Simulation summary

With GGA-PBE, we obtain for K6TaNbSe16 (C2) (-1% biaxial strain in the (001) plane) a lattice constant a of 13.29 Å, a lattice constant b of 8.507 Å, a lattice constant c of 13.57 Å, a density of 3.897 g/cm³, a mean distance to the nearest neighbour of 2.647 Å and a shortest distance from Nb to its first shell of neighbours of 2.664 Å.